MGGAC gives the (110) facet of Hf₂MoIn (P4/mmm, No. 123) (thickness t = 4.8 Å) a density of states within about 0.2 eV of the Fermi energy of 1.068 states/eV per atom.
r2SCAN gives Co₂ZnSi (Fm3̄m, No. 225) an E_form of -0.24 eV/atom.
r2SCAN gives SrRhF₆ (R3̄m, No. 166) a cell length a of 7.215 Å and a cell length c of 6.960 Å.
SCAN+rVV10 gives tin-site iron in Sc₂TiSnN (P4/mmm, No. 123) (Fe doping level: 12.5%) a density of states within about 0.4 eV of the Fermi energy of 0.738 states/eV per atom, a spin polarisation near the Fermi level of 2.02 % and a max. atomic spin moment ms of 2.534 μB.